At the transition-state theory on optB88-vdW//r2SCAN+rVV10 level, MoO2Cl2 adsorbed on a full inhibitor layer of acetic acid (bound by AcOH → C2H3O* + O* + ½ H2; 3.9 per nm²), less one molecule per cell, on Mo (110), bare (1.54 nm² supercell, gas pressure 10 Pa) (remark: not checked against measurements; with estimated vibrations) shows a log10 of the equilibrium fractional coverage of the molecular (non-dissociated) precursor state at 400 °C, ignoring its reactions of 0.0.
At the HSE06 on r2SCAN geometries level, an In atom (neighbours O at 2.13, 2.14, 2.17 and 2.33 Å; H at 1.74 Å; nearest metal Zn at 2.87 Å; 1.74 Å from the defect) at interstitial H (charge -1; as H on metal; nearest metals In at 1.7 Å, In at 3.0 Å, Ga at 3.2 Å, In at 3.3 Å and Zn at 3.6 Å) in reduced-density amorphous InGaZnO4 (ρ = 4.75 g cm⁻³) (remark: such values missed their lab check, which had only other elements; a learned potential made the glass; usually not the lowest form at this charge) shows a ¹¹⁵In nuclear quadrupole coupling constant (C_Q) of -369 MHz and an asymmetry ηQ of the quadrupole coupling tensor of 0.44.